DFT results

DFT (r2SCAN) predicts that Mg12IrIn6 (R-3) has an electrons per atom (filled shells, Ir 5d) of 8.5, a band centre from the Fermi level (filled shells, Ir 5d) of -2.69 eV, an electrons per atom (filled shells, In 5s) of 1.5, a band centre from the Fermi level (filled shells, In 5s) of -5.85 eV, an electrons per atom (filled shells, In 5p) of 3.2 and a band centre from the Fermi level (filled shells, In 5p) of -3.08 eV.